[transition-state theory on rev-vdW-DF2//r2SCAN+rVV10] amorphous HfO2 with 6.7 OH per nm², reaction O-H* + Hf(MeCp)2Me(OMe) → O-Hf(MeCp)2Me* + MeOH (Hf(MeCp)2Me(OMe) = methoxo(methyl)bis(methylcyclopentadienyl)hafnium) at a full inhibitor layer of (dimethylamino)trimethylsilane (bound by SiMe3(NMe2) + H* → SiC3H9* + C2H7N; 2.5 per nm²), less one molecule per cell,, 1.19 nm² cell, gas at 10 Pa (remark: not checked against measurements; one patch of a glass that a learned potential made; with estimated vibrations): log10 of the first-order rate constant for reaction of the adsorbed species, in s⁻¹, at 250 °C = -5.8
[scalar-relativistic r2SCAN] an isolated pair of neutral C and Te atoms, lowest electronic state found, spin-unrestricted: net number of unpaired electrons at 1 Å = 2, net number of unpaired electrons at 1.1 Å = 0.00, net number of unpaired electrons at 1.2 Å = 0.00, net number of unpaired electrons at 1.3 Å = 0.00, net number of unpaired electrons at 1.4 Å = 0.00, net number of unpaired electrons at 1.5 Å = 0.00